{"formula": "hafnium molybdenum nitride HfMoN₂", "sg": "P6̄m2, no. 187", "xc": "DFT-PBEsol", "volume [Å³/atom]": 12.4}
{"formula": "ordered ZnS₀.₅Te₀.₅(112̄0) surface", "sg": "P3m1, no. 156", "case": "6.1 Å slab", "xc": "DFT-PBE", "electron affinity [eV]": 3.37}
{"formula": "intermetallic Ni₂AgSn(110) surface", "sg": "Fm3̄m, no. 225", "case": "4.3 Å slab", "xc": "BLYP", "remark": "doubtful: it includes the strain energy of another functional's geometry", "surface energy [J/m2]": 0.42}
{"formula": "orthorhombic barium dihydride(010) surface", "case": "6.2 Å slab", "xc": "PET-MAD-S 1.6 (machine-learned potential)", "surface energy [J/m2]": 0.54}